| Formula | Case | Method | Remark | Minimum ALD-window substrate temperature (50–400 °C scanned) [°C] |
|---|---|---|---|---|
| RhSi deposition by thermal ALD on (011)-oriented, silicon-terminated RhSi (isostructural with MnP, b < a < c) exposed to [RhCl(PF₃)₂]2 and then Si₂H₆ in each cycle | doses: 10 Pa for 2 s then 100 Pa for 10 s, with 5 s purges | a mean-field microkinetic model on RPBE//rev-vdW-DF2 (worse than guessing on published processes) | this model missed its lab check; growth from the precursor alone may be false; some by-products' volatility is assumed; saturation is unsure, as dense layers rebuild the surface; a dose's limit may be the assumed depth at some temperatures; near this end, the deposit may be partly another silicide or the metal | 275 |
| thermal Cu(hfac)2/H₂ ALD process for Cu on Cu(111) | doses: 10 Pa for 2 s then 100 Pa for 10 s, with 5 s purges, hfac: hexafluoroacetylacetonate | a mean-field microkinetic model on r²SCAN+rVV10//rev-vdW-DF2 (worse than guessing on published processes) | this model missed its lab check; the precursor already loosens a ligand as it lands; the model has no sink for the precursor's carbon, so any that stays limits growth; the window has gaps | 100 |